First-principles data

amorphous Al2O3 with 7.2 OH/nm², reaction MoF6 → MoF5* + F* at a full inhibitor layer of butylphosphonic acid (bound by BuPO3H2 + OH* → PC4H10O3* + H2O; 5.4 per nm²), less one molecule per cell,, A = 1.11 nm² per cell by r²SCAN+rVV10 (remark: an unconfirmed saddle; one patch of a glass that a learned potential made; the reference layer relaxed to a lower form; the slab has a lower form) -> Bader charge on the reacting Al atom in the transition state 2.59 e, Bader charge on the reacting O atom in the transition state -1.40 e, Bader charge on the reacting Mo atom in the transition state 3.17 e, Bader charge on the reacting F atom in the transition state -0.66 e